{"compound": "Ag at the Σ19 (116)[1-10] symmetric tilt grain boundary in bcc Mo", "system": "1 solute atom per 0.61 nm²", "method": "DFT (r2SCAN)", "remark": "not checked against measurements", "segregation energy to the free surface, referenced to a substitutional solute in bulk Mo, without solute migration to another surface site after cleavage (negative favours segregation) [eV]": -2.03}